Computed values

1. rutile SnO2 in P42/mnm, Al on Sn's site next to Zn on Sn's site, charge -2, spin 1/2, about Cs symmetry, nucleus: Sn with 6 O at 2.06 to 2.10 Å, 3.56 Å from the atom with the most spin: HSE06 hybrid DFT (remark: the isotropic part lacks core polarization) smallest-magnitude ¹¹⁹Sn A-tensor principal component 16.8 MHz, A(¹¹⁹Sn) principal value (middle in magnitude) 17.9 MHz, largest-magnitude principal value of the ¹¹⁹Sn hyperfine tensor 18.5 MHz